Computed values

BeAg2SnTeSe3 (No. 1) | PBEsol | E_form: -0.3 eV/atom
SrSn4Se2S3 (No. 71) | PET-OMAD-S (machine-learned potential) | E_form: -0.8 eV/atom
LaGaAl (No. 12) | r2SCAN+D4+SOC | E_form: -0.6 eV/atom
KAgZn3S2O2 (No. 8) | SOGGA (remark: doubtful: it includes the strain energy of another functional's geometry) | E_form: -0.8 eV/atom
PdAl3 (No. 11) | PET-MAD-S 1.6 (machine-learned potential) | E_form: -0.4 eV/atom
La2PtNiZn4 (No. 38) | HSE06 | E_form: -0.6 eV/atom
Al3N2As (No. 8) | PBEsol | E_form: -0.7 eV/atom
SrPbAlTaO6 (No. 216) | WC | E_form: -2.7 eV/atom